{"formula": "amorphous phase of In-Ga-Zn-O with 1:2:1 cation stoichiometry", "case": "Ga atom (neighbours O at 1.84, 1.87 and 1.91 Å; nearest metal Ga at 3.04 Å; 1.8 Å from the defect) with the most spin in its sphere at an O vacancy (charge +1; the missing O was bonded to 1 In, 2 Ga and 1 Zn; nearest metals Ga at 1.8 Å, In at 1.9 Å, Ga at 2.5 Å, Zn at 2.6 Å and Ga at 3.8 Å)", "xc": "r2SCAN meta-GGA", "remark": "a learned potential made the glass; this form is never the stable one in HSE06", "spin-up minus spin-down s-electron count in the atomic PAW sphere [electrons]": 0.079, "p spin population ρp inside the atom's PAW sphere [electrons]": 0.086, "d contribution to the atomic spin moment inside the PAW sphere [electrons]": 0.007}
{"formula": "amorphous phase of In-Ga-Zn-O with 1:3:2 cation stoichiometry", "case": "Ga atom (neighbours O at 1.80, 1.87 and 1.90 Å; H at 1.64 Å; nearest metal Ga at 2.98 Å; 1.64 Å from the defect) at an O vacancy holding one H (charge 0; as H on metal; the missing O was bonded to 3 Ga; nearest metals Ga at 1.8 Å, Ga at 1.8 Å, Ga at 2.0 Å, Ga at 3.5 Å and Zn at 3.5 Å)", "xc": "LAK on r2SCAN geometries", "remark": "a learned potential made the glass; it may ionize in a larger cell; this form is never the stable one in HSE06", "spin-up minus spin-down s-electron count in the atomic PAW sphere [electrons]": 0.045, "p spin population ρp inside the atom's PAW sphere [electrons]": 0.055, "d contribution to the atomic spin moment inside the PAW sphere [electrons]": 0.007}
{"formula": "Ga-Zn-O in the amorphous phase (Ga:Zn at. ratio 1:1)", "case": "Zn atom (neighbours O at 1.89, 1.90, 1.95 and 2.34 Å; nearest metal Zn at 3.05 Å; 4.89 Å from the defect) at an O vacancy (charge +1; the missing O was bonded to 2 Ga and 2 Zn; nearest metals Zn at 1.9 Å, Ga at 2.0 Å, Ga at 2.5 Å, Zn at 2.6 Å and Zn at 3.1 Å)", "xc": "r2SCAN meta-GGA", "remark": "a learned potential made the glass; this form is never the stable one in HSE06", "spin-up minus spin-down s-electron count in the atomic PAW sphere [electrons]": 0.003, "p spin population ρp inside the atom's PAW sphere [electrons]": 0.003, "d contribution to the atomic spin moment inside the PAW sphere [electrons]": 0.001}
{"formula": "amorphous Ga-Zn oxide (Ga:Zn = 5:1)", "case": "Ga atom (neighbours O at 1.85, 1.87, 1.91 and 1.94 Å; nearest metal Ga at 2.66 Å; 2.3 Å from the defect) at an O vacancy holding one H (charge 0; as H on metal; the missing O was bonded to 2 Ga and 2 Zn; nearest metals Zn at 1.8 Å, Ga at 1.9 Å, Zn at 2.2 Å, Ga at 2.3 Å and Ga at 3.2 Å)", "xc": "HSE06 on r2SCAN geometries", "remark": "a learned potential made the glass; this form is never the stable one in HSE06", "spin-up minus spin-down s-electron count in the atomic PAW sphere [electrons]": 0.025, "p spin population ρp inside the atom's PAW sphere [electrons]": 0.058, "d contribution to the atomic spin moment inside the PAW sphere [electrons]": 0.024}
{"formula": "amorphous In-Zn oxide (In:Zn = 1:3)", "case": "H atom (neighbours In at 1.83 Å (which has 4 O), Zn at 1.86 Å (3 O); nearest O at 2.56 and 2.76 Å) at an O vacancy holding two H (charge +1; as two H on metals; the missing O was bonded to 1 In and 3 Zn; nearest metals In at 1.9 Å, Zn at 2.1 Å, Zn at 2.2 Å, Zn at 2.4 Å and In at 3.3 Å)", "xc": "LAK on r2SCAN geometries", "remark": "a learned potential made the glass; the structure isn't a minimum in HSE06; this form is never the stable one in HSE06", "spin-up minus spin-down s-electron count in the atomic PAW sphere [electrons]": 0.002}
{"formula": "In-Ga-O in the amorphous phase (In:Ga at. ratio 3:1)", "case": "O atom (neighbours In at 2.06 Å (which has 5 O), In at 2.07 Å (5 O), In at 2.14 Å (5 O); 1.8 Å from the defect) at an O vacancy holding one H (charge 0; as H on metal; the missing O was bonded to 4 In; nearest metals In at 1.9 Å, In at 2.0 Å, In at 2.4 Å, In at 3.8 Å and In at 3.8 Å)", "xc": "r2SCAN meta-GGA", "remark": "a learned potential made the glass; it may ionize in a larger cell; this form is never the stable one in HSE06", "spin-up minus spin-down s-electron count in the atomic PAW sphere [electrons]": 0.005, "p spin population ρp inside the atom's PAW sphere [electrons]": 0.030}
{"formula": "amorphous phase of In-Ga-Zn-O with 10:1:1 cation stoichiometry", "case": "In atom (neighbours O at 2.07, 2.08 and 2.09 Å; nearest metal In at 3.20 Å; 1.69 Å from the defect) with the most spin in its sphere at an O vacancy (charge +1; the missing O was bonded to 3 In; nearest metals In at 1.7 Å, In at 2.1 Å, In at 2.7 Å, In at 3.0 Å and In at 3.5 Å)", "xc": "r2SCAN meta-GGA", "remark": "a learned potential made the glass; the structure isn't a minimum in HSE06; this form is never the stable one in HSE06", "spin-up minus spin-down s-electron count in the atomic PAW sphere [electrons]": 0.093, "p spin population ρp inside the atom's PAW sphere [electrons]": 0.087, "d contribution to the atomic spin moment inside the PAW sphere [electrons]": 0.005}
{"formula": "a-InGaZnO4 at a low density of 5.24 g/cm³", "case": "O atom (neighbours Zn at 1.96 Å (which has 4 O), Ga at 1.97 Å (4 O), Zn at 2.12 Å (3 O), In at 2.32 Å (4 O); 3.11 Å from the defect) at an O vacancy (charge +1; the missing O was bonded to 1 In and 3 Zn; nearest metals In at 1.9 Å, Zn at 2.3 Å, Zn at 2.3 Å, Zn at 2.5 Å and Ga at 3.8 Å)", "xc": "r2SCAN meta-GGA", "remark": "a learned potential made the glass; this form is never the stable one in HSE06", "spin-up minus spin-down s-electron count in the atomic PAW sphere [electrons]": 0.013, "p spin population ρp inside the atom's PAW sphere [electrons]": 0.077}
{"formula": "In-Ga-O in the amorphous phase (In:Ga at. ratio 2:1)", "case": "In atom (neighbours O at 2.04, 2.08, 2.16 and 2.51 Å; nearest metal In at 3.10 Å; 1.86 Å from the defect) with the most spin in its sphere at an O vacancy (charge +1; the missing O was bonded to 3 In and 1 Ga; nearest metals In at 1.9 Å, In at 2.1 Å, Ga at 2.2 Å, In at 2.7 Å and Ga at 3.3 Å)", "xc": "LAK on r2SCAN geometries", "remark": "a learned potential made the glass; this form is never the stable one in HSE06", "spin-up minus spin-down s-electron count in the atomic PAW sphere [electrons]": 0.118, "p spin population ρp inside the atom's PAW sphere [electrons]": 0.093, "d contribution to the atomic spin moment inside the PAW sphere [electrons]": 0.004}
{"formula": "In-Zn-O in the amorphous phase (In:Zn at. ratio 2:1)", "case": "In atom (neighbours O at 2.06, 2.09, 2.15, 2.15 and 2.30 Å; nearest metal In at 3.38 Å; 4.75 Å from the defect) at an O vacancy (charge +1; the missing O was bonded to 3 In; nearest metals In at 1.5 Å, In at 1.9 Å, In at 3.4 Å, Zn at 3.5 Å and In at 3.5 Å)", "xc": "LAK on r2SCAN geometries", "remark": "a learned potential made the glass; it may ionize in a larger cell; this form is never the stable one in HSE06", "spin-up minus spin-down s-electron count in the atomic PAW sphere [electrons]": 0.005, "p spin population ρp inside the atom's PAW sphere [electrons]": 0.002, "d contribution to the atomic spin moment inside the PAW sphere [electrons]": 0.001}
{"formula": "amorphous phase of In-Ga-Zn-O with 2:3:1 cation stoichiometry", "case": "In atom (neighbours O at 2.10, 2.12, 2.14, 2.17 and 2.23 Å; nearest metal Ga at 3.15 Å; 2.13 Å from the defect) at an O vacancy (charge +1; the missing O was bonded to 1 In and 2 Ga; nearest metals Ga at 1.7 Å, In at 2.1 Å, Ga at 2.3 Å, Ga at 3.2 Å and Ga at 3.7 Å)", "xc": "HSE06 on r2SCAN geometries", "remark": "a learned potential made the glass; this form is never the stable one in HSE06", "spin-up minus spin-down s-electron count in the atomic PAW sphere [electrons]": 0.014, "p spin population ρp inside the atom's PAW sphere [electrons]": 0.016, "d contribution to the atomic spin moment inside the PAW sphere [electrons]": 0.009}
{"formula": "amorphous In-Zn oxide (In:Zn = 1:1)", "case": "Zn atom (neighbours O at 1.90, 2.01, 2.02 and 2.05 Å; nearest metal In at 2.97 Å; 4.91 Å from the defect) at an O vacancy (charge +1; the missing O was bonded to 1 In and 3 Zn; nearest metals In at 1.7 Å, Zn at 2.2 Å, Zn at 2.4 Å, Zn at 2.9 Å and Zn at 3.3 Å)", "xc": "r2SCAN meta-GGA", "remark": "a learned potential made the glass; it may ionize in a larger cell; this form is never the stable one in HSE06", "spin-up minus spin-down s-electron count in the atomic PAW sphere [electrons]": 0.002, "p spin population ρp inside the atom's PAW sphere [electrons]": 0.002, "d contribution to the atomic spin moment inside the PAW sphere [electrons]": 0.002}
{"formula": "amorphous phase of In-Ga-Zn-O with 2:1:1 cation stoichiometry", "case": "O atom (neighbours Zn at 1.99 Å (which has 4 O), In at 2.13 Å (4 O), In at 2.26 Å (6 O), In at 2.38 Å (5 O); 2.69 Å from the defect) at interstitial H (charge 0; as H on metal; nearest metals In at 1.9 Å, Ga at 2.5 Å, In at 3.0 Å, Zn at 3.2 Å and In at 3.3 Å)", "xc": "LAK on r2SCAN geometries", "remark": "a learned potential made the glass; the structure isn't a minimum in HSE06; this form is never the stable one in HSE06", "spin-up minus spin-down s-electron count in the atomic PAW sphere [electrons]": 0.003, "p spin population ρp inside the atom's PAW sphere [electrons]": 0.146}
{"formula": "Ga-Zn-O in the amorphous phase (Ga:Zn at. ratio 1:5)", "case": "Zn atom (neighbours O at 1.96, 1.99, 2.00 and 2.01 Å; nearest metal Zn at 2.80 Å; 3.87 Å from the defect) at an O vacancy (charge +1; the missing O was bonded to 4 Zn; nearest metals Zn at 1.5 Å, Zn at 2.0 Å, Zn at 2.0 Å, Zn at 2.9 Å and Zn at 3.5 Å)", "xc": "HSE06 on r2SCAN geometries", "remark": "a learned potential made the glass; this form is never the stable one in HSE06", "spin-up minus spin-down s-electron count in the atomic PAW sphere [electrons]": 0.001, "p spin population ρp inside the atom's PAW sphere [electrons]": 0.000, "d contribution to the atomic spin moment inside the PAW sphere [electrons]": 0.002}
{"formula": "Ga-Zn-O in the amorphous phase (Ga:Zn at. ratio 1:2)", "case": "O atom (neighbours Ga at 1.90 Å (which has 3 O), Zn at 1.97 Å (4 O), Zn at 2.02 Å (4 O), Zn at 2.05 Å (4 O); 2.77 Å from the defect) at an O vacancy (charge +1; the missing O was bonded to 1 Ga and 3 Zn; nearest metals Ga at 1.7 Å, Zn at 1.8 Å, Zn at 2.6 Å, Zn at 2.6 Å and Zn at 3.5 Å)", "xc": "HSE06 on r2SCAN geometries", "remark": "a learned potential made the glass; this form is never the stable one in HSE06", "spin-up minus spin-down s-electron count in the atomic PAW sphere [electrons]": 0.008, "p spin population ρp inside the atom's PAW sphere [electrons]": 0.058}
{"formula": "amorphous phase of In-Ga-Zn-O with 1:1:2 cation stoichiometry", "case": "O atom (neighbours Zn at 1.94 Å (which has 4 O), Zn at 1.95 Å (4 O), In at 2.19 Å (6 O), In at 2.23 Å (6 O); 4.45 Å from the defect) at interstitial H (charge 0; as H on metal; nearest metals Zn at 1.7 Å, In at 1.8 Å, Zn at 2.7 Å, Ga at 3.3 Å and In at 3.4 Å)", "xc": "r2SCAN meta-GGA", "remark": "a learned potential made the glass; the structure isn't a minimum in HSE06; this form is never the stable one in HSE06", "spin-up minus spin-down s-electron count in the atomic PAW sphere [electrons]": 0.002, "p spin population ρp inside the atom's PAW sphere [electrons]": 0.101}
{"formula": "amorphous phase of In-Ga-Zn-O with 1:3:6 cation stoichiometry", "case": "Zn atom (neighbours O at 1.95, 1.97, 1.98, 2.16 and 2.34 Å; nearest metal Ga at 2.88 Å; 4.8 Å from the defect) at an O vacancy (charge +1; the missing O was bonded to 1 In, 1 Ga and 1 Zn; nearest metals Ga at 2.1 Å, In at 2.1 Å, Zn at 2.5 Å, Zn at 3.2 Å and Ga at 3.4 Å)", "xc": "HSE06 on r2SCAN geometries", "remark": "a learned potential made the glass; this form is never the stable one in HSE06", "spin-up minus spin-down s-electron count in the atomic PAW sphere [electrons]": 0.004, "p spin population ρp inside the atom's PAW sphere [electrons]": 0.002, "d contribution to the atomic spin moment inside the PAW sphere [electrons]": 0.000}
{"formula": "amorphous phase of In-Ga-Zn-O with 2:1:3 cation stoichiometry", "case": "In atom (neighbours O at 2.11, 2.18, 2.23, 2.23, 2.27 and 2.27 Å; nearest metal In at 3.15 Å; 4.1 Å from the defect) at an O vacancy (charge +1; the missing O was bonded to 2 In, 1 Ga and 1 Zn; nearest metals Ga at 1.8 Å, In at 2.3 Å, In at 2.4 Å, Zn at 2.5 Å and Ga at 3.2 Å)", "xc": "LAK on r2SCAN geometries", "remark": "a learned potential made the glass; it may ionize in a larger cell; this form is never the stable one in HSE06", "spin-up minus spin-down s-electron count in the atomic PAW sphere [electrons]": 0.005, "p spin population ρp inside the atom's PAW sphere [electrons]": 0.000, "d contribution to the atomic spin moment inside the PAW sphere [electrons]": 0.000}
{"formula": "In-Ga-O in the amorphous phase (In:Ga at. ratio 1:1)", "case": "In atom (neighbours O at 2.08, 2.10, 2.13 and 2.33 Å; nearest metal Ga at 3.05 Å; 1.89 Å from the defect) with the most spin in its sphere at an O vacancy (charge +1; the missing O was bonded to 1 In and 2 Ga; nearest metals Ga at 1.7 Å, In at 1.9 Å, Ga at 2.6 Å, Ga at 3.3 Å and In at 3.4 Å)", "xc": "r2SCAN meta-GGA", "remark": "a learned potential made the glass; this form is never the stable one in HSE06", "spin-up minus spin-down s-electron count in the atomic PAW sphere [electrons]": 0.068, "p spin population ρp inside the atom's PAW sphere [electrons]": 0.083, "d contribution to the atomic spin moment inside the PAW sphere [electrons]": 0.009}
{"formula": "amorphous In-Ga-Zn oxide (In:Ga:Zn = 4:2:3)", "case": "O atom (neighbours Zn at 1.98 Å (which has 4 O), In at 2.06 Å (4 O), In at 2.18 Å (6 O), In at 2.20 Å (6 O); 3.22 Å from the defect) at an O vacancy (charge +1; the missing O was bonded to 3 In and 1 Zn; nearest metals Zn at 2.0 Å, In at 2.1 Å, In at 2.5 Å, In at 3.0 Å and Zn at 3.6 Å)", "xc": "HSE06 on r2SCAN geometries", "remark": "a learned potential made the glass; it may ionize in a larger cell; this form is never the stable one in HSE06", "spin-up minus spin-down s-electron count in the atomic PAW sphere [electrons]": 0.005, "p spin population ρp inside the atom's PAW sphere [electrons]": 0.035}
{"formula": "amorphous In-Ga-Zn oxide (In:Ga:Zn = 1:4:1)", "case": "O atom (neighbours Ga at 1.83 Å (which has 5 O), Zn at 1.94 Å (4 O), Zn at 2.04 Å (5 O); 2.35 Å from the defect) at an O vacancy holding two H (charge +1; as two H on metals; the missing O was bonded to 3 Ga and 1 Zn; nearest metals Ga at 1.8 Å, Ga at 2.0 Å, Ga at 2.4 Å, Zn at 2.5 Å and Ga at 3.5 Å)", "xc": "HSE06 on r2SCAN geometries", "remark": "a learned potential made the glass; the structure isn't a minimum in HSE06; this form is never the stable one in HSE06", "spin-up minus spin-down s-electron count in the atomic PAW sphere [electrons]": 0.003, "p spin population ρp inside the atom's PAW sphere [electrons]": 0.056}
{"formula": "amorphous phase of In-Ga-Zn-O with 5:1:3 cation stoichiometry", "case": "In atom (neighbours O at 2.06, 2.09, 2.13, 2.19 and 2.34 Å; nearest metal Zn at 3.13 Å; 4.54 Å from the defect) at an O vacancy (charge +1; the missing O was bonded to 2 In and 2 Zn; nearest metals Zn at 2.0 Å, Zn at 2.0 Å, In at 2.5 Å, In at 2.7 Å and Zn at 2.8 Å)", "xc": "r2SCAN meta-GGA", "remark": "a learned potential made the glass; it may ionize in a larger cell; this form is never the stable one in HSE06", "spin-up minus spin-down s-electron count in the atomic PAW sphere [electrons]": 0.004, "p spin population ρp inside the atom's PAW sphere [electrons]": 0.001, "d contribution to the atomic spin moment inside the PAW sphere [electrons]": 0.001}
{"formula": "amorphous In-Ga-Zn oxide (In:Ga:Zn = 3:1:2)", "case": "O atom (neighbours Ga at 1.80 Å (which has 3 O), Zn at 1.98 Å (4 O), In at 2.12 Å (5 O); 2.98 Å from the defect) at an O vacancy (charge +1; the missing O was bonded to 1 In, 1 Ga and 2 Zn; nearest metals Ga at 2.0 Å, Zn at 2.1 Å, Zn at 2.3 Å, In at 2.6 Å and Ga at 3.3 Å)", "xc": "r2SCAN meta-GGA", "remark": "a learned potential made the glass; this form is never the stable one in HSE06", "spin-up minus spin-down s-electron count in the atomic PAW sphere [electrons]": 0.006, "p spin population ρp inside the atom's PAW sphere [electrons]": 0.083}
{"formula": "amorphous phase of In-Ga-Zn-O with 3:1:1 cation stoichiometry", "case": "In atom (neighbours O at 2.06, 2.07, 2.13, 2.14 and 2.24 Å; nearest metal In at 3.18 Å; 4.23 Å from the defect) at an O vacancy (charge +1; the missing O was bonded to 2 In and 1 Zn; nearest metals In at 1.5 Å, In at 2.5 Å, Zn at 2.7 Å, Ga at 3.2 Å and In at 3.5 Å)", "xc": "LAK on r2SCAN geometries", "remark": "a learned potential made the glass; this form is never the stable one in HSE06", "spin-up minus spin-down s-electron count in the atomic PAW sphere [electrons]": 0.001, "p spin population ρp inside the atom's PAW sphere [electrons]": -0.001, "d contribution to the atomic spin moment inside the PAW sphere [electrons]": 0.000}